amorphous HfO2 surface with an OH density of 6.7 nm⁻², reaction Hf(NMe2)4 → HfC8H24N4(H)* (in which the surface's O-H bond parts, with what it took from the surface in brackets; Hf(NMe2)4 = tetrakis(dimethylamido)hafnium) at a full inhibitor layer of butyltrihydroxysilane (bound by Si(nBu)(OH)3 + OH* → SiC4H11O3* + H2O; 4.2 per nm²), cell footprint 1.19 nm², gas pressure set to 10 Pa | transition-state theory on HSE06-D3(BJ)//r2SCAN+rVV10 (remark: not checked against measurements; from a constrained structure, not a true saddle; one patch of a glass that a learned potential made; the reference layer relaxed to a lower form; the top may be a constrained point on the way into the layer; with estimated vibrations) | log10 of the first-order rate constant for reaction of the adsorbed species, in s⁻¹, at 250 °C: -1.9
pristine TiN(100), reaction MoF6 → MoF5* + F* at a full inhibitor layer of acetic acid (bound by AcOH → C2H3O2* + ½ H2; 5.6 per nm²), cell footprint 1.78 nm², gas pressure set to 10 Pa | transition-state theory on rev-vdW-DF2//r2SCAN+rVV10 (remark: not checked against measurements; each molecule is taken to wait as the bound ion; from a constrained structure, not a true saddle; other bonds change too; the inhibitors move aside, over an unknown barrier; the top may be a constrained point on the way into the layer; with estimated vibrations) | common logarithm of the rate coefficient for the reverse process (per second) at 400 °C: 1.0
amorphous SiO2 surface with an OH density of 4.1 nm⁻², MoO2Cl2 adsorbed on a full inhibitor layer of (dimethylamino)dimethyl(3,3,3-trifluoropropyl)silane (bound by SiMe2(C2H4CF3)(NMe2) + H* → SiC5H10F3* + C2H7N; 2.1 per nm²), cell footprint 1.45 nm², gas pressure set to 10 Pa | transition-state theory on optB88-vdW//r2SCAN+rVV10 (remark: not checked against measurements; one patch of a glass that a learned potential made; the slab has a lower form; with estimated vibrations) | log10 of the fractional coverage of physisorbed or chemisorbed intact molecules in equilibrium with the gas at 400 °C, not counting reactions: -8.4
bare W(110), reaction Hf(NMe2)4 → Hf(NMe2)3* + NMe2* (Hf(NMe2)4 = tetrakis(dimethylamido)hafnium) at a full inhibitor layer of butanethiol (bound by BuSH → C4H9S* + ½ H2; 6.1 per nm²), less one molecule per cell,, 1.48 nm² cell, gas at 10 Pa | transition-state theory on rev-vdW-DF2//r2SCAN+rVV10 (remark: not checked against measurements; from a constrained structure, not a true saddle; the final products' energy is unknown; the reference layer relaxed to a lower form; with estimated vibrations) | log10(r_net / s⁻¹) per site at 150 °C, competing reactions neglected: -68.2 | log10(r_net / s⁻¹) per site at 250 °C, competing reactions neglected: -56.5 | log10(r_net / s⁻¹) per site at 350 °C, competing reactions neglected: -48.6
Ru (0001), bare, reaction C3H7O* + H2O → iPrOH + OH* at a full inhibitor layer of isopropanol (bound by iPrOH → C3H7O* + ½ H2; 3.8 per nm²), cell footprint 1.57 nm², gas pressure set to 10 Pa | transition-state theory on r2SCAN+rVV10 (remark: this method missed its lab check on layers' densities and losses; a lower path may exist; a structure isn't fully relaxed) | common logarithm of the rate coefficient for the reverse process (per second) at 250 °C: 10.4 | log10 of the reactive sticking probability at 250 °C: -4.4